Calculated properties

ScGa(BO3)2 (R-3) by DFT (r2SCAN) → atomic volume 9.3 Å³/atom
tetragonal CoFe2Mn (I4/mmm), (111) surface by DFT (r2SCAN) → γ_surf 2.50 J/m²
orthorhombic BeBa2Sb2 (Ibam), (110) surface by r2SCAN+rVV10 → γ_surf 0.54 J/m²
orthorhombic Co3Fe3BaK (Amm2) by DFT (r2SCAN) → shear modulus μ 11 GPa, tensile modulus 28 GPa
orthorhombic TaCs3Te4 (Pnma), (210) surface by r2SCAN+rVV10 → γ_surf 0.25 J/m²
tetragonal Co8La3K2Ge8 (I4/mmm) by r2SCAN+rVV10 → shear modulus μ 35 GPa, tensile modulus 86 GPa
trigonal TaAl3Sr3Si2O14 (P321) by DFT (r2SCAN) → magnetic moment 0.00 Bohr magnetons per atom
monoclinic HfScLaCaO6 (Pc), (112) surface by DFT (r2SCAN) → γ_surf 1.38 J/m²
TlAgCdTe2 (Pnma) by r2SCAN+rVV10 (remark: with spin-orbit coupling) → E_compound − E_competing phases 33 meV per atom
cubic TcGe (P2_13), (100) surface by DFT (r2SCAN) → electron work function 4.48 eV
orthorhombic Zn15SrS16 (Pmn2_1) by r2SCANh → formation energy from the elements -1.08 eV/atom
WNiPd (Pmmn) by DFT (r2SCAN) → formation energy from the elements -0.01 eV/atom
tetragonal Al2Au2U (P4/nmm) by DFT (r2SCAN) → maximum local moment m_max 2.67 Bohr magnetons, Js 0.00 T, magnitude of the spin polarization at the Fermi level 0.00 %, energy gain of the FM state over the most stable alternative spin configuration -36 meV per magnetic atom
CuAlS2 (Pna21), (011) surface by r2SCAN+rVV10 → γ_surf 0.78 J/m²
monoclinic Na7EuBe8SiO32As7 (C2) by DFT (r2SCAN) → formation energy from the elements -2.21 eV/atom
HfPtSi (Pnma) by DFT (r2SCAN) → magnetic moment 0.00 Bohr magnetons per atom
WB3 (P-6m2), (10-11) surface by DFT (r2SCAN) → γ_surf 3.75 J/m²
orthorhombic Mo2WCr2O12 (Pbcn), (100) surface, slab: large by the study of adsorption in HSE06 (starting from r2SCAN's structures) → ΔE_ads(OH) at the HSE06 level 1.29 eV
monoclinic Bi5InHg2 (Cm) by r2SCAN+rVV10 → volumetric mass density 10.77 g/cm³, E_compound − E_competing phases 106 meV per atom, energy of cohesion 2.01 eV/atom, DOS at the Fermi level 0.37 per eV per atom
tetragonal CdTi2N (P4/nmm) by a learned potential, on a structure that the potential relaxed and DFT didn't → MLIP-relaxed volume (no DFT relaxation) 14.04 Å³/atom, energy of formation ΔEf from a machine-learned interatomic potential at the geometry optimized with that potential rather than DFT -0.961 eV/atom, energy relative to competing phases from a machine-learning potential, on a geometry optimized with the potential but not with DFT 67 meV per atom
tetragonal Co2La2Si2I (P-4m2) by DFT (r2SCAN) → volumetric mass density 5.76 g/cm³, energy of cohesion 4.89 eV/atom, DOS at the Fermi level 0.488 per eV per atom
triclinic BiB7O12 (P1) by DFT (r2SCAN) → calculated bandgap 5.44 eV
orthorhombic SnZr2PbSe2S4 (Pmn2_1) by hybrid DFT (HSE06) → calculated bandgap 1.39 eV
orthorhombic BiSnLa4ON (Pmn2_1) by DFT (r2SCAN) → atomic volume 29.5 Å³/atom
orthorhombic Sr3GeO6 (Cmc2_1) by r2SCAN+rVV10 → atomic volume 15.0 Å³/atom
hexagonal Be3B2N4 (P6_3mc) by DD-RSH-CAM → calculated bandgap 5.98 eV
triclinic GaNi15CoY4Ca6Si3 (P-1) by DFT (r2SCAN) → shear modulus μ 46 GPa, tensile modulus 119 GPa
tetragonal Zn15Mg16BaTe32 (P-42m) by HSEsol → atomic volume 31.3 Å³/atom
rhombohedral YLa4ON4 (R-3m) by r2SCAN+rVV10 → volumetric mass density 6.87 g/cm³, E_compound − E_competing phases 27 meV per atom, energy of cohesion 6.34 eV/atom, DOS at the Fermi level 0.19 per eV per atom
tetragonal NbSiSb (P4/nmm), (100) surface, slab: large by RPBE → RPBE-calculated oxygen adsorption energy ΔE_O* -0.91 eV
monoclinic Hf5GaLa2SrSe3S10 (C2/m) by DFT (r2SCAN) → atomic volume 23.8 Å³/atom
rhombohedral LuLaO3 (R3c) by hybrid DFT (HSE06) → calculated minimum direct band gap 5.84 eV; vs observed: LuLaO3 (perovskite, Pnma): optical gap 5.6 eV